Crystal, System, Functional, Remark, Result
amorphous InNbO_x with In/Nb = 5/1 (atomic ratio), -, HSE06, a learned potential made the glass; not checked against measurements, relative contribution of In orbitals to the bottom conduction state 43 %; relative contribution of Nb orbitals to the bottom conduction state 2 %; relative contribution of O orbitals to the bottom conduction state 55 %
cleavage of the Si–N bond by aqueous F⁻ in the Si(OH)3-NHCH3 cluster model of SiCN, "associative pathway, 3 additional explicit waters, etchant concentration 1 mol/L", LC-ωPBE-D3(BJ)/SMD//B3LYP-D4, this method missed its lab check, "ΔG(separated reactants → reactant complex) at 25 °C 30.0 kJ/mol; Gibbs free energy change at 25 °C from the separated reactants to transition state 1 (Si-F bond-forming step) 47.6 kJ/mol; Gibbs free energy of the first intermediate (adduct) relative to the separated reactants at 25 °C 45.0 kJ/mol; free energy of the hydrogen-transfer transition state TS2 with respect to the isolated reactants at 25 °C 46.2 kJ/mol; ΔG(IM2) relative to isolated reactants (adduct, T = 25 °C) 25.6 kJ/mol; Gibbs free energy of TS3 (H transfer) relative to the separated reactants at 25 °C 27.8 kJ/mol"
gas-phase dissociation Ru(acac)3⁺ → Ru(acac)2 + acac⁺ (rearranged), acac: acetylacetonato, ωB97M-V//ωB97X-D3(BJ), not checked against measurements, ΔE of dissociation at 0 K 4.78 eV
C2/m β-Ga2O3 with 1.11% Cl substitution on the O sublattice (6.3×10²⁰ dopants/cm³), "periodic array of neutral dopants, site beside 3 Ga (1 of them tetrahedral), at the undoped r2SCAN lattice, no spin-orbit coupling", LAK on r2SCAN geometries, not checked against measurements, "carrier group velocity at the Fermi surface divided by that of the pristine host band, corrected for the array's zone folding 1; Bloch character of the unfolded band at the Fermi energy 99 %; Cl contribution to the band at the Fermi level 0.6 %; site-projected band weight at the Fermi surface (replaced atom, before doping) 0.5 %"
Ru(CH3NC(CH3)NCH2)(Me-amd) adsorbed on Ru(10-11), "Me-amd: N,N'-dimethylacetamidinate", rev-vdW-DF2, -, q_Bader(ads) -0.91 e; work function change upon adsorption at one adsorbate per 1.59 nm² -1.28 eV; highest unscaled harmonic adsorbate frequency ω_max 3039 1/cm
pristine Mo(110), "surface Mo atom (bonded to 10 Mo, and to 3 C of the adsorbate; 0.1 Å above the adsorbate-free surface's top heavy atom) beside reacted PhSH (split into C6H5S (on Mo) and H (on Mo)), θ = 0.89 nm⁻²", r2SCAN on r2SCAN+rVV10 geometries, other products may be lower, "ground-state q_Bader(Mo) 0.29 e; final-state Bader charge of Mo, including the core-hole charge -0.18 e"
gas-phase reaction MoOF4 + SiH(OSiH3)3 → MoH(OSi(OSiH3)3)F4, second reactant: a molecular model of a hydride; surface modeled: silica, ωB97M-V//ωB97X-D3(BJ), -, Eckart transmission coefficient for the highest-energy transition state at 100 °C 1; Eckart transmission coefficient for the highest-energy transition state at 200 °C 1; Eckart transmission coefficient for the highest-energy transition state at 300 °C 1; Eckart transmission coefficient for the highest-energy transition state at 400 °C 1
"F(ads) on NiSi(111), Ni/Si-terminated", -, detailed balance with unit sticking on r2SCAN+rVV10//rev-vdW-DF2, the same calculation in rev-vdW-DF2 missed its lab check on binding energies, log10 k_des (s⁻¹) at 200 °C -44.8; log10 k_des (s⁻¹) at 300 °C -34.4; log10 k_des (s⁻¹) at 400 °C -27.2
freestanding (001)-oriented nonpolar Pbcn Hf0.5Zr0.5O2 thin film with a thickness of 5 cation layers, "bare slab with cations ordered in alternating Hf and Zr planes, Miller indices for a 5.0 × 5.7 × 5.2 Å cell", r2SCAN+rVV10, not checked against measurements, mean metal–ligand bond distance ⟨d⟩ in metal layer 1 numbered from the surface and averaged over the two faces 2.025 Å; mean metal–ligand bond distance ⟨d⟩ in metal layer 2 numbered from the surface and averaged over the two faces 2.085 Å; mean metal–ligand bond distance ⟨d⟩ in metal layer 3 numbered from the surface and averaged over the two faces 2.093 Å
alpha-Al2O3, "Hf-for-Al substitution, charge 0, spin 1/2, about C3 symmetry, nucleus: Al with 6 O at 1.84 to 1.97 Å, 3.62 Å from the atom with the most spin, mean of 3 alike", DD-PBE0 on HSE06 geometries, -, quadrupole coupling constant CQ(²⁷Al) 2.43 MHz; integrated spin magnetization in the atom's Voronoi volume 0.001 electrons
amorphous phase of In-Ga-Zn-O with 1:2:1 cation stoichiometry, "O atom (bonded to 2 In and 2 Ga; 3.20 Å from the defect) at an O vacancy holding one H (charge -1; as H on metal; the missing O was bonded to 1 In, 1 Ga and 1 Zn; nearest metals In at 2.0 Å, Zn at 2.1 Å, Ga at 2.6 Å, Ga at 3.2 Å and Zn at 3.5 Å)", LAK on r2SCAN geometries, "such values missed their lab check; a learned potential made the glass; metals trap two of the electrons, and in HSE06 such forms are almost never as stable as charge +1; includes a lasting rearrangement of the glass", C_Q(¹⁷O) 2.64 MHz
CH3CHOH adsorbed on the Ir (111) facet, -, optB88-vdW//rev-vdW-DF2, the same calculation in rev-vdW-DF2 missed its lab check, "formation energy E_f with respect to gaseous CH4, H2O and H2 1.12 eV"
amorphous In-Ga-Zn oxide (In:Ga:Zn = 2:1:1), "In atom (bonded to 5 O; to 6 O without the defect; 3.22 Å from the defect) at interstitial H (charge +1; as a hydroxyl; nearest metals Ga at 2.5 Å, In at 2.6 Å, In at 2.6 Å, Zn at 2.8 Å and In at 2.9 Å)", r2SCAN, "such values missed their lab check, which had only other elements; a learned potential made the glass", ¹¹⁵In C_Q 394 MHz; ηQ 0.69
wurtzite AlN with 12.5% Zn on the cation sublattice compensated by V_N on 4.17% of N sites, "stress-free, Al42Zn6N46 SQS supercell, one configuration", r2SCAN+rVV10, -, cell volume normalised by the number of cation sites 21.29 Å3; axial ratio 1.602; ū (cell-averaged internal parameter) 0.3839
pre-reactive complex of the abstraction ZrCl4 + SiH3 → ZrCl3 + SiH3Cl in the gas phase, multiplicity: doublet, r2SCAN-D4//ωB97X-D3(BJ), not checked against measurements, H − H(separated reactants) at 298 K -22.8 kJ/mol
"Si(100)-(2×1), with one H on each dimer atom", "etch step (*O)2(*SiH)SiF + HF(g) → (*O)2SiF2 + *SiH2 (HF breaking the Si-Si dimer bond; O inserted in two of its back bonds), 1.18 nm² cell", r2SCAN+rVV10, -, length of the newly formed Si-F bond in the product 1.57 Å; length of the newly formed Si-H bond in the product 1.49 Å
monoclinic HfO2(010) between Mo(110) electrodes, model's 6 Mo atoms bonded to ten Mo and one O in the electrode in a stack, PBEsol on r2SCAN geometries, atoms' shifts narrowly missed their lab check; one small model of the interface, "initial-state ⟨ΔEB⟩ of Mo 3d referenced to the mean line inside the electrode 0.17 eV; lowest Mo 3d binding energy shift in the initial-state approximation, relative to the average binding energy in the electrode interior 0.04 eV; highest molybdenum 3d core-level binding-energy shift (initial state) from the average over the interior of the electrode 0.31 eV"
PF3(ads) on RhAl(110) with Al/Rh termination, -, rev-vdW-DF2, -, change in zero-point vibrational energy (ZPVE) upon adsorption 0.05 eV; q_Bader(ads) -0.03 e; work function change upon adsorption at one adsorbate per 1.01 nm² 0.13 eV; highest unscaled harmonic adsorbate frequency ω_max 813 1/cm
Al(N(CH3)3) adsorbed on Rh(111), -, optB88-vdW//rev-vdW-DF2, the same calculation in rev-vdW-DF2 missed its lab check, formation energy w.r.t. Al(s) + CH4(g) + NH3(g) + H2(g) -0.24 eV
gaseous SnMe2(tBu), name: (tert-butyl)dimethyltin, ωB97M-V//ωB97X-D3(BJ), -, Sn 5p character of the added electron's orbital in the geometry-optimised anion 55 %; Sn 5s character of the added electron's orbital in the geometry-optimised anion 20 %; C 2p character of the added electron's orbital in the geometry-optimised anion 15 %; H 1s character of the added electron's orbital in the geometry-optimised anion 6 %; r.m.s. radius of the attached electron's orbital in the geometry-optimised anion 2.1 Å
amorphous In-Ga-Zn oxide (In:Ga:Zn = 3:1:2), "Ga atom (neighbours O at 1.83, 1.84 and 1.85 Å; H at 1.60 Å; nearest metal Ga at 3.10 Å; 1.6 Å from the defect) at an O vacancy holding two H (charge +2; as one H on metal and a hydroxyl; the missing O was bonded to 2 In and 1 Ga; nearest metals Ga at 1.8 Å, In at 2.2 Å, In at 2.4 Å, Ga at 3.4 Å and Zn at 3.5 Å)", LAK on r2SCAN geometries, such values missed their lab check; a learned potential made the glass, C_Q(⁷¹Ga) 6.3 MHz; ηQ 0.65
C_Cl point defect in suspended monolayer BiOCl, -, rev-vdW-DF2, the same atoms are lower as another defect; not checked against measurements, formation energy when neutral (from graphite and Cl2 gas) 8.04 eV
N(CH3)3 adsorbed on the Ni (111) facet, -, rev-vdW-DF2, -, shortest N–Ni bond length between adsorbate and surface 2.11 Å; adsorbate C–N bond length 1.48 Å
t-Hf0.5Zr0.5O2:Sr (P42/nmc) with 3.12% Sr on the cation sublattice and 1.56% charge-compensating V_O on the O sublattice, "in-plane lattice fixed to the polar phase's (111) plane at 0% biaxial strain, most stable orientation of this phase, one Zr16Hf15SrO63 special quasirandom structure", LDA, not checked against measurements, "shortest edge length of the pseudo-cubic unit cell 5.033 Å; pseudocubic lattice parameter bpc, with apc ≤ bpc ≤ cpc 5.034 Å; longest pseudocubic axis 5.118 Å"